Within HSE06, B substituting for Si at the Σ9 (221)[1-10] symmetric tilt grain boundary in diamond-cubic Si (charge 0, one solute atom per 1.33 nm²) (remark: not checked against measurements; its zero is rough, as the thin grains aren't like the bulk; a carrier is delocalized, so it depends on the cell's size) is found to have a minimum segregation energy over all sites, relative to a substitutional site in bulk Si (negative if bound) of -0.20 eV.